Calculated properties

InP containing 1.5×10¹⁴ Be atoms/cm³ and strained by +0.6% by VASP (PBEsol) (remark: the next with an even envelope) -> level spacing ΔE (ground to next level) 22.6 meV
GaP subjected to +0.5% strain with Mg impurities at a density of 1×10¹³ cm⁻³ by effective-mass theory with HSE06 parameters and dopant level (remark: the next with an even envelope) -> level spacing ΔE (ground to next level) 28.8 meV
GaP doped with 1 × 10¹⁷ cm⁻³ cadmium at a strain of +0.32% by VASP (PBEsol) (remark: the next with an even envelope) -> level spacing ΔE (ground to next level) 16.3 meV